DFT results

| Compound | Space group | System | Functional | Remark | Result |
|---|---|---|---|---|---|
| Cr3Si-type OsNb₃ | - | - | DFT-PBEsol | without LO-TO splitting | highest-frequency Γ mode without LO–TO splitting 307 cm^-1 |
| Mo₃TaTi₂ | Cmmm, no. 65 | - | HISS | - | cell volume per atom 15.9 Å^3/atom |
| Bi2InSe4Cl | C2/m | - | DFT-r2SCAN | doubtful: it relaxed to a cell whose proportions differ from the given one's by over 8% | relative permittivity εr (electronic contribution, averaged over directions) 9.400; direction-averaged n(0) 3.066 |
| D019 Ir₃Mo | - | -1.2% biaxial strain in the (11-20) plane | DFT-PBEsol | - | density of states within about 0.2 eV of the Fermi energy 0.571 states/eV per atom; ΔE vs. the undeformed cell 9.888 meV per atom; ⟨σ∥⟩ (tension positive) -9.529 GPa |